Computed values

We ran r²SCAN+rVV10 on the reaction N-H* + Ti(OiPr)4 → N-Ti(OiPr)3* + iPrOH (first ligand exchange) on β-Si3N4 (0001) surface with NH2 and NH densities of 6.0 and 6.0 nm⁻², respectively (1.50 nm² cell) and found that its ZPE shift of the forward reaction barrier, from the adsorbed state is -0.13 eV, its ΔE_ZPE of the TS with respect to the separated reactants is -0.10 eV, its ZPE correction to the adsorption energy of the unreacted adsorbed state is 0.03 eV and its change in the reaction energy on including ZPE, for separated reactants going to separated products is -0.01 eV.